DFT results

| Formula | Case | Functional | Remark | α_iso (static, electronic) [Å^3] |
|---|---|---|---|---|
| gaseous Y(allyl)3 | name: tris(allyl)yttrium | ωB97M-V without VV10//ωB97X-D3(BJ) | not checked against measurements | 22.6 |
| gaseous Sn(OEt)4 | name: tetraethoxotin | ωB97M-V without VV10//ωB97X-D3(BJ) | not checked against measurements | 22.4 |